T-phase (P42/nmc) ZrO2 (100) film with 8 layers of metal ions and vacuum on both sides, top and bottom surfaces each with 3 HCl added per 37 Å², Miller indices of the 3.6 × 3.6 × 5.2 Å cell by LDA on r2SCAN+rVV10 geometries (remark: not checked against measurements; rough, as the bare film leaves this phase) => ΔE per adsorbed HCl with respect to the clean film (negative when adsorption is favored) -1.657 eV
hcp Zn by r2SCAN + Boltzmann transport => λ_a at 295 K, electron mean free path from (ρλ)_a/ρ_ph,a 15.8 nm, phonon-limited electron mean free path at 295 K along the c axis, calculated as ρλ divided by the phonon-limited resistivity 9.49 nm, current-weighted electron MFP along a at 295 K 16.1 nm, current-weighted electron mean free path along the c axis at 295 K 11.3 nm
gaseous Fe(CO)4(NCMe), name: (acetonitrile)tetracarbonyliron by B2GP-PLYP-D3(BJ)//ωB97X-D3(BJ) (remark: not checked against measurements; spin-contaminated) => anion vertical detachment energy (anion consists of loosely bound fragments) 2.86 eV
fluorinated monoclinic HfO2(-111), with 18.3 F per nm², one impact of a neutral 25 eV H atom, incident along the normal, aimed at a point 0.1 Å from the highest Hf atom, on a line that passes 0.54 Å from F 1.8 Å above the top and 0.10 Å from Hf at the top, slab at 0 K, depths below the host's highest atom, negative above it by r2SCAN molecular dynamics (remark: one trajectory, not a mean) => projectile depth position (t = 16.7 fs) -4.03 angstrom
InGaZnO4 (space group P2/m), vacancy–vacancy complex (V_O–V_O), ordered cations, at the O sites with nearest neighbours 1 Ga + 3 In (d_avg = 2.15 Å) and 1 Ga + 3 In (d_avg = 2.15 Å), spin moment 1 μB in the +3 charge state and 0 μB in the +2 charge state by HISS (remark: one charge is never the lowest (negative U); an unsure charge correction; such values missed their lab check) => lattice relaxation energy in charge state +3, starting from the relaxed structure of charge state +2 1.18 eV, S (q = +3, from the q = +2 geometry) 63, effective phonon energy at charge +3, +3/+2 configuration coordinate 16 meV, lattice relaxation energy in charge state +2, starting from the relaxed structure of charge state +3 1.09 eV, S (q = +2, from the q = +3 geometry) 53, effective phonon energy at charge +2, +3/+2 configuration coordinate 17 meV
adsorbed NH2 on the (111) surface of iridium, periodic surface cell of 1.03 square nanometres by r2SCAN+rVV10//rev-vdW-DF2 => average formation energy per adsorbate at a coverage of 15.5 nm⁻², relative to gas-phase NH3 and H2 0.16 eV
cubic In2O3, indium-site vanadium, In site, CN = 6 (O), d_avg = 2.19 Å, M = 0 μB (q = +2), 1 μB (q = +1) by DFT-HSE06 (remark: such values missed their lab check) => lattice relaxation energy in charge state +2, starting from the relaxed structure of charge state +1 1.00 eV, S (q = +2, from the q = +1 geometry) 25, effective phonon energy at charge +2, +2/+1 configuration coordinate 36 meV, lattice relaxation energy in charge state +1, starting from the relaxed structure of charge state +2 1.16 eV, S (q = +1, from the q = +2 geometry) 31, effective phonon energy at charge +1, +2/+1 configuration coordinate 34 meV
gas-phase reaction Sn(CF3)Cl3 → SnCl3 + CF3 by PBE0-D3(BJ) => r(Sn-C), leaving ligand, reactant geometry 2.210 angstrom, total Wiberg-Mayer bond order to the leaving ligand 0.72, relaxed stretching force constant of the bond being broken 185 N/m, Bader charge of the leaving ligand in the reactant -0.35 e, electronic bond dissociation energy without fragment relaxation 237 kJ/mol
TiN(100) (clean surface), reaction [CH3O]* + Mo(NtBu)2(NMe2)2 → NMe2* + [CH3O]Mo(NtBu)2(NMe2) (Mo(NtBu)2(NMe2)2 = bis(tert-butylimido)bis(dimethylamido)molybdenum) at a full inhibitor layer of trimethoxy(propyl)silane (bound by Si(nPr)(OMe)3 → SiC5H13O2* + CH3O*; 1.7 per nm²), 1.78 nm² periodic slab model by optB88-vdW//r2SCAN+rVV10 (remark: not checked against measurements) => reaction energy with the products still adsorbed, referenced to the separated reactants 0.07 eV, net reaction energy with reactants and products at infinite separation 0.73 eV
Zr2Ga (space group I4/mcm), relaxed using the r2SCAN functional by r2SCAN + Boltzmann transport with a constant mean free path (remark: not checked against measurements) => transverse ordinary magnetoresistance Δρ/ρ_0 (three-axis mean, B × mean free path = 100 T·nm) 3.2 %, transverse ordinary magnetoresistance Δρ/ρ_0 (three-axis mean, B × mean free path = 1000 T·nm) 59 %, longitudinal Lorentz-force magnetoresistance Δρ/ρ_0 (three-axis mean, B × mean free path = 100 T nm) 1.5 %, longitudinal Lorentz-force magnetoresistance Δρ/ρ_0 (three-axis mean, B × mean free path = 1000 T nm) 23 %
Ti2N (space group P4_2/mnm), titanium-site silver by optB86b-vdW on r2SCAN geometries (remark: not checked against measurements) => solution energy of Ag relative to bulk Ag and bulk Ti 4.12 eV
Ba-doped polar orthorhombic HfO2 (Pca2₁) with Ba on 3.12% of cation sites and charge-compensating vacancies on 1.56% of O sites, Hf31BaO63 SQS (one configuration), (001) film strained biaxially by -1%, collective polarization reversal, anions crossing the cation planes, Pbcm-mediated by DFT (LDA) (remark: not checked against measurements) => ferroelectric switching barrier 148.8 meV per formula unit, energy difference between the reversed and initial states at fixed dopant positions -0.2 meV per formula unit, half of the polarisation reversal 2P_s along the c-axis 64.0 μC/cm²
gas-phase reaction SnH3(SiMe3) → SnH2 + SiHMe3 by PBE0-D3(BJ) => magnitude of the imaginary frequency at the transition state 385 1/cm, interatomic distance between tin and hydrogen in the transition state, for the bond that breaks 1.868 angstrom, interatomic distance between tin and silicon in the transition state, for the bond that breaks 2.641 angstrom, d(Si-H) of the forming bond in the transition state 1.884 angstrom
the gas-phase dissociation nOctSH → CH3CH2CH2CH2CH2CH2CH2CH2 + SH, parent molecule: 1-octanethiol by CCSD(T)//ωB97X-D3(BJ) (remark: not checked against measurements) => ΔE_diss(0 K) 3.14 eV
gas-phase reaction SbMe2 → SbMe + Me by a collision-limit estimate on CCSD(T)//PBE0-D3(BJ) (remark: not checked against measurements) => common logarithm of an upper bound on the high-pressure-limit rate constant in s⁻¹ at 200 °C -7.0, common logarithm of an upper bound on the high-pressure-limit rate constant in s⁻¹ at 300 °C -2.8, common logarithm of an upper bound on the high-pressure-limit rate constant in s⁻¹ at 400 °C 0.2
Si(100)-(2×1):H with one H on each dimer atom, etch step (*Si)2(*SiH)SiH + H2O2(g) → (*Si)2SiH(OH) + *SiH(OH) (H2O2 breaking the Si-Si dimer bond), in-plane supercell area: 1.18 nm2 by r2SCAN+rVV10 (remark: not checked against measurements) => initial-state adsorption energy E_ads (negative values indicate binding) -0.25 eV, reaction energy relative to the separated reactants, at the most favorable site found -5.28 eV